{"compound": "a-Si₃N₄ with 4.3 NH₂/nm² and 4.3 NH/nm²", "system": "(cyclopentadienyl)tris(dimethylamido)hafnium adsorbed on a full inhibitor layer of hexafluoroacetylacetone (enol) (bound by Hhfac + NH2* → C5HO2F6* + NH3; 1.7 per nm²), 1.16 nm² surface unit cell", "method": "r²SCAN+rVV10", "remark": "one patch of a glass that a learned potential made; the slab has a lower form", "minimum interatomic distance between H of the adsorbed molecule and F of the inhibitor layer [Å]": 2.44, "Hf height of the precursor above the pristine layer's top heavy atom [Å]": 1.9, "net Bader charge on the adsorbed molecule [e]": 0.06}